DFT results

r2SCAN+rVV10 shifted to the HSE06 gap run on Sn₂(SO₄)F₂·H₂O in #14 finished: long-wavelength limit of the optical refractive index n∞ = 1.82, optical permittivity ε_opt = 3.30, optical constant n at 589 nm = 1.86, optical birefringence (λ → ∞) = 0.036, birefringence at 589 nm = 0.042, V-number = 28
r2SCAN+rVV10 shifted to the HSE06 gap run on KLi₂LaBr₆ in #146 finished: long-wavelength limit of the optical refractive index n∞ = 1.77, optical permittivity ε_opt = 3.14, optical constant n at 589 nm = 1.80, optical birefringence (λ → ∞) = 0.014, birefringence at 589 nm = 0.015, V-number = 36
r2SCAN+U shifted to the HSE06 gap run on UPuO₄ in #166 finished: long-wavelength limit of the optical refractive index n∞ = 2.87, optical permittivity ε_opt = 8.22, optical constant n at 589 nm = 2.04, optical birefringence (λ → ∞) = 0.483, birefringence at 589 nm = 1.733, optical absorption edge at 1 μm⁻¹ (direct transitions only) = 1.18 eV
r2SCAN+rVV10 shifted to the HSE06 gap run on Cs4Bi2CdCl12 in R-3m finished: long-wavelength limit of the optical refractive index n∞ = 1.87, optical permittivity ε_opt = 3.49, optical constant n at 589 nm = 1.92, optical birefringence (λ → ∞) = 0.002, birefringence at 589 nm = 0.002, V-number = 22
r2SCAN+rVV10 shifted to the HSE06 gap run on KOsCl6 in C2/c finished: long-wavelength limit of the optical refractive index n∞ = 2.08, optical permittivity ε_opt = 4.34, optical constant n at 589 nm = 2.38, optical birefringence (λ → ∞) = 0.087, birefringence at 589 nm = 0.233, optical absorption edge at 1 μm⁻¹ (direct transitions only) = 2.31 eV
r2SCAN+U shifted to the HSE06 gap run on CaWBO₅ in #15 finished: long-wavelength limit of the optical refractive index n∞ = 2.22, optical permittivity ε_opt = 4.93, optical birefringence (λ → ∞) = 0.241, birefringence at 589 nm = 0.145, optical absorption edge at 1 μm⁻¹ (direct transitions only) = 1.60 eV, calculated absorption onset relative to the band gap = 0.35 eV
r2SCAN shifted to the HSE06 gap + spin-orbit coupling run on Cs₃BaPb₂F₉ in #164 finished: long-wavelength limit of the optical refractive index n∞ = 1.62, optical permittivity ε_opt = 2.61, optical constant n at 589 nm = 1.64, optical birefringence (λ → ∞) = 0.002, birefringence at 589 nm = 0.002, V-number = 31
r2SCAN shifted to the HSE06 gap run on monoclinic WO₃ in #14 finished: long-wavelength limit of the optical refractive index n∞ = 2.28, optical permittivity ε_opt = 5.19, optical constant n at 589 nm = 2.39, optical birefringence (λ → ∞) = 0.117, birefringence at 589 nm = 0.165, V-number = 15; vs measured: refractive index 2.5 (single crystal, 298 K, mean of principal indices, modified Chaulnes method), electronic permittivity 5 (300 K), size of the birefringence 0.42 (single crystal, 298 K, maximum birefringence, modified Chaulnes method)
r2SCAN+U+rVV10 shifted to the HSE06 gap run on KLiFeCl₅ in #15 finished: long-wavelength limit of the optical refractive index n∞ = 1.75, optical permittivity ε_opt = 3.05, optical constant n at 589 nm = 1.82, optical birefringence (λ → ∞) = 0.044, birefringence at 589 nm = 0.068, V-number = 9.9
r2SCAN shifted to the HSE06 gap run on Ba₂CaCuSb₂F₁₄ in #15 finished: long-wavelength limit of the optical refractive index n∞ = 1.58, optical permittivity ε_opt = 2.49, optical constant n at 589 nm = 1.59, optical birefringence (λ → ∞) = 0.013, birefringence at 589 nm = 0.014, V-number = 57
r2SCAN+rVV10 shifted to the HSE06 gap run on TaOBr2Cl in C2/m finished: long-wavelength limit of the optical refractive index n∞ = 2.16, optical permittivity ε_opt = 4.64, optical constant n at 589 nm = 2.27, optical birefringence (λ → ∞) = 0.158, birefringence at 589 nm = 0.197, V-number = 13
r2SCAN+rVV10 shifted to the HSE06 gap run on Hg₅I₂ in #12 finished: long-wavelength limit of the optical refractive index n∞ = 3.50, optical permittivity ε_opt = 12.2, optical constant n at 589 nm = 4.22, optical birefringence (λ → ∞) = 0.587, birefringence at 589 nm = 1.407, optical absorption edge at 1 μm⁻¹ (direct transitions only) = 1.22 eV
r2SCAN+U+rVV10 shifted to the HSE06 gap run on MgNiCo5O12 in P1 finished: long-wavelength limit of the optical refractive index n∞ = 2.68, optical permittivity ε_opt = 7.20, optical constant n at 589 nm = 3.03, optical birefringence (λ → ∞) = 0.552, birefringence at 589 nm = 0.739, optical absorption edge at 1 μm⁻¹ (direct transitions only) = 2.49 eV
r2SCAN+rVV10 shifted to the HSE06 gap run on RbTlI₂ in #166 finished: long-wavelength limit of the optical refractive index n∞ = 1.99, optical permittivity ε_opt = 3.94, optical constant n at 589 nm = 2.07, optical birefringence (λ → ∞) = 0.018, birefringence at 589 nm = 0.023, V-number = 16
r2SCAN shifted to the HSE06 gap run on SmMg₂H₇ in #92 finished: long-wavelength limit of the optical refractive index n∞ = 2.32, optical permittivity ε_opt = 5.39, optical constant n at 589 nm = 2.45, optical birefringence (λ → ∞) = 0.028, birefringence at 589 nm = 0.033, V-number = 13
r2SCAN+rVV10 shifted to the HSE06 gap run on C₁₂H₂₄Cl₄CuN₆O₈S₂ in #2 finished: long-wavelength limit of the optical refractive index n∞ = 1.72, optical permittivity ε_opt = 2.95, optical constant n at 589 nm = 1.75, optical birefringence (λ → ∞) = 0.278, birefringence at 589 nm = 0.310, V-number = 31